Relaxed structures from a DFT study of the gas-phase protolysis TaI5 + H2O2 → Ta(OOH)I4 + HI

They can include metastable forms and fragments. Learned potentials proposed many of the starting structures.

A free molecule (1 H, 4 I, 2 O and 1 Ta atoms, singlet), relaxed in ωB97X-D3(BJ):
8
pbc="F F F"
Ta -0.23 -0.128 0.386
I -0.24 1.824 2.149
I 2.052 -1.442 -0.027
I -0.698 -1.781 2.418
I -2.601 -0.519 -0.617
O 0.355 1.418 -0.672
O 0.218 0.444 -1.725
H 1.145 0.185 -1.911

The reactants' complex (2 H, 5 I, 2 O and 1 Ta atoms, singlet), relaxed in ωB97X-D3(BJ):
10
pbc="F F F"
Ta 0.477 -0.683 0.61
I 0.855 1.917 1.284
I 1.951 -1.662 2.474
I 2.392 -0.309 -1.252
I -0.182 -2.928 -0.606
I -1.864 -0.597 1.808
O -0.739 0.319 -1.166
H -0.12 0.592 -1.868
O -1.606 1.428 -1.005
H -1.164 1.923 -0.279
